Calculations on CsF5 [Imm2] with r²SCAN with independent particles and HSE06's gap, where absorption reaches 1 per μm yield an optical absorption edge taken at α = 1 μm⁻¹ of 4.51 eV. With r²SCAN with independent particles and HSE06's gap, where absorption reaches 1 per μm, we obtain for LiCa2NTe [P4/mmm] an optical absorption edge taken at α = 1 μm⁻¹ of 1.63 eV.